Simulation summary

SiGe (F-43m) with B replacing 0.926% of the Si atoms (2.2×10²⁰ cm⁻³), ordered-alloy model without spin-orbit coupling, periodic arrangement of neutral dopant atoms, undoped bulk r2SCAN cell dimensions; LAK on r2SCAN geometries (remark: not checked against measurements); rms hole–impurity matrix element times supercell volume at momentum transfer 0.38 Å⁻¹, 0.14 eV from the band edge: 47 eV Å³
2H-MoS2 (P63/mmc) with a substitutional As_S density of 3.7×10²⁰ cm⁻³ (1% of the S sublattice), bulk layered compound, periodic impurities in the neutral charge state, lattice vectors from r2SCAN+rVV10 before doping, SOC off; TASK on r2SCAN+rVV10 geometries (remark: not checked against measurements); rms hole–impurity matrix element times supercell volume at momentum transfer 0.46 Å⁻¹, 0.31 eV from the band edge: 93 eV Å³
GaAs (F-43m) with Si on 3.12% of the As sites (6.9×10²⁰ cm⁻³), periodic array of neutral dopants, at the undoped r2SCAN lattice, no spin-orbit coupling; HSE06 on r2SCAN geometries (remark: not checked against measurements); rms hole–impurity matrix element times supercell volume at momentum transfer 0.55 Å⁻¹, 0.27 eV from the band edge: 62 eV Å³
1.5×10²¹ cm⁻³ In-doped Si3Ge (P-4m2 host, Ge-site dopant fraction 12.5%), ordered-alloy model without spin-orbit coupling, periodic arrangement of neutral dopant atoms, undoped bulk r2SCAN cell dimensions; HSE06 on r2SCAN geometries (remark: not checked against measurements); rms hole–impurity matrix element times supercell volume at momentum transfer 0.81 Å⁻¹, 0.34 eV from the band edge: 150 eV Å³